Calculated properties

RuTa3S8 (space group Imm2) / r2SCAN+rVV10 / calculated band gap with spin-orbit coupling 0.00 eV